1. [ZrCl3(OH)(H2O)2] dissolved in water, distorted octahedral coordination, spin singlet: B3LYP-D4/C-PCM with no outer waters min. bond length (Zr-Cl) 2.440 angstrom, maximum Zr–Cl bond length 2.475 angstrom, d(Zr–OH) 1.907 angstrom, shortest bond distance between zirconium and an aqua ligand 2.304 angstrom, max. zirconium–water bond length r(Zr–Ow) 2.312 angstrom
2. [ZrCl5(H2O)]⁻ in aqueous solution, singlet octahedral complex: B3LYP-D4/C-PCM with no outer waters min. bond length (Zr-Cl) 2.424 angstrom, maximum Zr–Cl bond length 2.484 angstrom, Zr–OH2 bond length 2.292 angstrom